Calculated properties

[FeCl2(OH)(H2O)2]⁻(aq) (trigonal bipyramidal, quintet) was studied in ωB97M-V/SMD//B3LYP-D4 with no outer waters, where its Fe partial atomic charge (IAO) equals 1.30 e, its average net charge per Cl ligand from IAO population analysis equals -0.81 e, its net IAO charge on coordinated hydroxide equals -0.78 e, its mean IAO partial charge on the H₂O ligands equals 0.05 e, its most positive H atomic charge (IAO) equals 0.418 e and its electron spin population at the iron centre equals 3.73.